Computed values

Within GW (G0W0 from PBE), ScCu2GaO4 [P-3m1, trigonal] (uniaxially strained by -0.8% along [0001]) is found to have a calculated Eg of 2.23 eV.

CoNiGeSi [P21, monoclinic] (+3% (010) biaxial strain) was studied in PW91, where its calculated Eg equals 0.00 eV.

Sn2GeSiO8 [Pm, monoclinic] (+1.5% (001) biaxial strain) was studied in PBE+D3(BJ), where its calculated Eg equals 0.93 eV.

Within revTPSS, Pd3Cd3Bi2 [Pm, monoclinic] is found to have a calculated Eg of 0.00 eV.